sodium lithium titanium fluoride NaLiTiF6 (P312, no. 149) | RPA@r2SCAN | Li2TiF6–Na2TiF6 mixing energy (P-31m endmembers as reference): 19.32 meV/atom